{"compound": "cesium rhodium telluride (CsRhTe2)", "space_group": "R-3m", "method": "PET-MAD-S 1.6 (machine-learned potential)", "lowest Γ-point phonon frequency excluding acoustic modes (imaginary reported as negative) [cm-1]": 51.75}
{"compound": "Cs3PS3", "space_group": "R3m", "method": "PBEsol", "lowest Γ-point phonon frequency excluding acoustic modes (imaginary reported as negative) [cm-1]": 42.48}
{"compound": "tungsten(VI) oxide", "space_group": "P21/c", "system": "sheared by +1.2% between the [001] and [010] axes", "method": "PET-OMat-S (machine-learned potential)", "lowest Γ-point phonon frequency excluding acoustic modes (imaginary reported as negative) [cm-1]": -31.33}
{"compound": "Cu2CdSnSe3Te", "space_group": "Cm", "system": "-1% biaxial strain in the (010) plane", "method": "r²SCAN", "lowest Γ-point phonon frequency excluding acoustic modes (imaginary reported as negative) [cm-1]": 45.22}
{"compound": "Ag2ZnCl4", "space_group": "I-4", "method": "r²SCAN", "lowest Γ-point phonon frequency excluding acoustic modes (imaginary reported as negative) [cm-1]": 17.94, "one-third of the trace of the high-frequency dielectric tensor": 3.231, "n_avg (long-wavelength limit, mean over directions)": 1.797, "double refraction (n_e − n_o)": -0.034}
{"compound": "InGa3Al2N6", "space_group": "Cm", "method": "HSE06", "lowest Γ-point phonon frequency excluding acoustic modes (imaginary reported as negative) [cm-1]": 102.1}
{"compound": "HfTiVN3", "space_group": "Imm2", "method": "PBEsol", "lowest Γ-point phonon frequency excluding acoustic modes (imaginary reported as negative) [cm-1]": 122.1}
{"compound": "InGa2Al3As4Sb2", "space_group": "Cm", "system": "-3% uniaxial strain along [100]", "method": "r²SCAN", "lowest Γ-point phonon frequency excluding acoustic modes (imaginary reported as negative) [cm-1]": 43.20}
{"compound": "K2TlAsCl6", "space_group": "R3", "system": "+1.6% biaxial strain in (11-20), no Poisson relaxation", "method": "PBEsol", "lowest Γ-point phonon frequency excluding acoustic modes (imaginary reported as negative) [cm-1]": 40.27}
{"compound": "lithium copper titanium telluride (LiCu3TiTe4)", "space_group": "P-43m", "method": "r²SCAN", "lowest Γ-point phonon frequency excluding acoustic modes (imaginary reported as negative) [cm-1]": 59.90, "one-third of the trace of the high-frequency dielectric tensor": 8.429, "n_avg (long-wavelength limit, mean over directions)": 2.903, "double refraction (n_e − n_o)": 0.000}
{"compound": "CaSn2 intermetallic", "space_group": "P-3m1", "method": "LDA", "lowest Γ-point phonon frequency excluding acoustic modes (imaginary reported as negative) [cm-1]": 137.9}
{"compound": "magnesium scandium sulfide (MgScS2)", "space_group": "R-3m", "method": "HSE06", "lowest Γ-point phonon frequency excluding acoustic modes (imaginary reported as negative) [cm-1]": 204.0}